DFT results

Task: estimate the r2SCAN result for an O atom (bonded to 3 In; 3.98 Å from the defect) at interstitial H (charge +1; as a hydroxyl; nearest metals Zn at 2.6 Å, Zn at 2.6 Å, In at 2.8 Å, In at 2.9 Å and Ga at 3.2 Å) in low-density a-InGaZnO<sub>4</sub> model with ρ = 5.24 g·cm⁻³ (remark: not checked against measurements; a learned potential made the glass; without the cell's charged background, about 0.2 eV higher per unit of positive charge; with the core hole its sign may differ).
Answer: initial-state O 1s core-level binding energy shift relative to the O average in the defect-free film -0.42 eV and ΔE<sub>B</sub>(O 1s, initial state) with respect to the same site in the defect-free cell 0.05 eV